Simulation summary

* K₅AgAs₂ (space group #166), at the lattice parameters of Rb₅AgAs₂: LMBJ calculated band gap 1.5 eV
* PbSrTi₂O₆ (space group #123), P = 2 GPa: HSE06 hybrid DFT calculated band gap 3.2 eV [measured: Pb0.5Sr0.5TiO3 (alloy): optical gap 3.55 eV (film)]